First-principles data

When Mo1 N2 Ti2 V1 in Imm2 is calculated with DFT (r2SCAN), the DOS within ~0.2 eV of E<sub>F</sub> is 0.649 states/eV per atom.
We ran DFT (r2SCAN) on a 2D sheet of Hf1 S1 Se1 in P3m1 (5 ML) (remark: doubtful) and found that its ionization energy is 5.8 eV.
We ran DFT (r2SCAN) on a substitutional S impurity at the N site (SN) (next to 3 Hf and 3 Zr) in C1 Hf1 N2 Zr2 in P3m1 (doped with 12.5% sulfur) and found that its DOS within ~0.4 eV of E<sub>F</sub> is 0.257 states/eV per atom.
We ran hybrid DFT (HSE06) on the (11-20) surface of Br1 K1 O3 in R3m (film thickness 15.1 Å) and found that its CBM depth below vacuum is 1.7 eV.
We ran DFT (PBEsol) on the (11-20) surface of Ag1 C2 K1 Mo2 in P-6m2 (film thickness 9.3 Å) and found that its workfunction is 2.7 eV.
When PZT 50/50 (Pb<sub>2</sub>ZrTiO<sub>6</sub>) in R3m is calculated with MACE-MPA-0 (machine-learned potential), the cell volume per atom is 14 A^3/atom.
We ran DFT (PBE) on Cr substituting for V in TiVSi4 in P21/m (1 in 4) and found that its DOS within ~0.4 eV of E<sub>F</sub> is 0.480 states/eV per atom, its spin polarization around the Fermi energy is 10.30 %, its net spin magnetisation per cell is 2.322 Bohr magnetons and its maximum local spin moment is 1.531 Bohr magnetons.
We ran PET-OMat-S (machine-learned potential) on Al2 Ga4 N3 P3 in P3m1 and found that its c<sub>44</sub> is 50.33 GPa.
We ran LAK on a neutral Se-on-Sn antisite (SeSn) in stannite Cu<sub>2</sub>HgSnSe<sub>4</sub> (32-atom simulation cell, with respect to the elemental phases) (remark: doubtful: it includes the strain energy of another functional's geometry) and found that its E<sub>f</sub> is 2.5 eV.
We ran DFT (PBE) on the (10-10) surface of B1 Pt2 in P6<sub>3</sub>/mmc (film thickness 5.1 Å) and found that its workfunction is 5.6 eV.
We ran PET-OMat-S (machine-learned potential) on the (10-10) surface of Re1 Ru1 in P-3m1 (film thickness 7.1 Å) and found that its surface formation energy is 2.8 J m-2.
When Nb4CN3 in Pm-3m is calculated with DFT (PBE), the DOS within ~0.4 eV of E<sub>F</sub> is 0.488 states/eV per atom.